Formula  System  Method  Remark  Result
wurtzite-type AlN with scandium substituted on 20.8% of the cation sites  stress-free, one quasi-random Al38Sc10N48 cell, single domain  DFT-r2SCAN  -  C11 341 GPa; C12 143 GPa; C13 124 GPa; C33 274 GPa; C44 107 GPa
the gas-phase reaction In(NMe2)(OiPr)2 → In(OiPr)2 + NMe2  -  r²SCAN-D4//PBE0-D3(BJ)  not checked against measurements  enthalpy of bond dissociation at 298 K 187.8 kJ/mol
gaseous Zr(OH)4  name: tetrahydroxozirconium  CCSD(T)//ωB97X-D3(BJ)  not checked against measurements  IE_v 11.18 eV; adiabatic IP 10.51 eV
reaction Pt(CH3)2(cod)(g) + 1/2 Si2H6(g) → PtSi(s) + 5 C2H2(g) + 11/2 H2(g)  cod: 1,5-cyclooctadiene  RPBE//rev-vdW-DF2  this method missed its lab check, putting depositions too far uphill  ΔE_el for the reaction 10.08 eV; reaction free energy ΔG(T = 200 °C, p_i = 1 bar for each gas) 2.55 eV; reaction free energy ΔG(T = 300 °C, p_i = 1 bar for each gas) 1.26 eV; reaction free energy ΔG(T = 400 °C, p_i = 1 bar for each gas) -0.05 eV
amorphous In-Zn-O with In:Zn = 1:3  O atom (bonded to 4 Zn; 3.94 Å from the defect) at interstitial H (charge +1; as a hydroxyl; nearest metals Zn at 2.4 Å, Zn at 2.5 Å, Zn at 2.5 Å, Zn at 2.5 Å and In at 2.6 Å)  DFT-r2SCAN  such values missed their lab check; a learned potential made the glass  nuclear quadrupole coupling constant C_Q of ¹⁷O -2.07 MHz; asymmetry parameter of the nuclear quadrupole interaction 0.43
sapphire (aluminum oxide)  F_O defect, charge -1, F relaxed off the site, like an interstitial beside a vacancy, no free-carrier scattering, averaged over directions  r²SCAN + T-matrix and Boltzmann transport  this method missed its lab check on dopants that give free carriers; the defect's scattering is probably a little low  defect concentration for a 10% reduction in lattice thermal conductivity at 300 K 1.7e+19 cm⁻³; defect concentration for a 50% reduction in lattice thermal conductivity at 300 K 2.4e+20 cm⁻³
iridium in place of an tantalum atom in amorphous Ta₂N  mean over sites  DFT-r2SCAN  not checked against measurements; a learned potential made the glass; other atoms move most in some hops; some hops don't start from their lowest state; sites were chosen for an easy hop of the host's atom  energy barrier for hopping into an adjacent Ta vacancy 0.59 eV
Si₃₆N₂₂C₂₈H₅₄ model of a-SiCN:H at 39 at% H  reaction Si-C + H2O → Si-OH + H-C of one molecule with one Si-C bond, at one 1.92 Å bond picked for a low transition state, with the attacked Si bonded to 2 N and 2 C, and the leaving C to 1 H and 3 Si at angles of 93°, 102° and 146° to the bond  rev-vdW-DF2 on r²SCAN+rVV10 geometries  the same calculation in r2SCAN+rVV10 missed its lab check on reaction energies; the glass is a bond-switching model  E(product) − E(empty glass) − E(free molecule) -0.80 eV